DFT results

We ran HISS on an As vacancy with added 2 F near the interface of Al2O3 on cation-terminated In0.5Ga0.5As(001) (2.0 Å into the In0.5Ga0.5As from interface 1, the upper cation-terminated (001) face of In0.5Ga0.5As against Al2O3) (remark: one site in one model; shallow levels aren't counted) and found that its charge state stable throughout the band gap of In0.5Ga0.5As is 1 e.